r2SCAN meta-GGA gives V8Ru in I4/mmm a net magnetic moment of 0.00 μB per atom.

r2SCAN+rVV10 gives zinc-blende BP in F-43m a net magnetic moment of 0.00 μB per atom.

r2SCAN meta-GGA predicts that NaTa3O8 in C2/c has a net magnetic moment of 0.00 μB per atom.

r2SCAN meta-GGA predicts that Ti15VSi16 in Cm has a net magnetic moment of 0.00 μB per atom.

r2SCAN+rVV10 gives Hf2CS MAX phase a net magnetic moment of 0.00 μB per atom.

r2SCAN+rVV10 predicts that La2CuTe4 in P21 has a net magnetic moment of 0.00 μB per atom.

r2SCAN meta-GGA predicts that Mg3Mn4Si4 in Immm has a net magnetic moment of 0.00 μB per atom.

r2SCAN meta-GGA gives Mn2Si in I4/mmm a net magnetic moment of 0.00 μB per atom.

r2SCAN meta-GGA gives FeNi15Sb4 in P21/m (remark: the magnetic order is undecided) a net magnetic moment of 0.28 μB per atom.

r2SCAN meta-GGA predicts that CrPt5 in Cmmm has a net magnetic moment of 0.00 μB per atom.

HSE06 hybrid DFT gives Ba5Au2O8 in I4/mmm a net magnetic moment of 0.00 μB per atom.

r2SCAN+rVV10 gives K2DyCl5 in Pnma (remark: 4f moments left out) a net magnetic moment of 0.00 μB per atom.